Task: estimate the SOGGA result for FeMgSe (iron magnesium selenide) [P-3m1, #164].
Answer: magnetic moment 0.77 Bohr magnetons per atom

Task: estimate the DFT-r2SCAN result for LiSb3O4Br2 [Amm2, #38].
Answer: atomic volume 17.6 Å³ per atom

Q: What does HSE06+D3(BJ) give for C16H4F10N4 [P-1, #2] (4 GPa)?
A: The calculated electronic band gap is 3.04 eV.

Task: estimate the DFT-PBEsol result for the Cr-Ni-Bi compound CrNi6Bi [P4/mmm, #123].
Answer: magnetic moment 0.29 Bohr magnetons per atom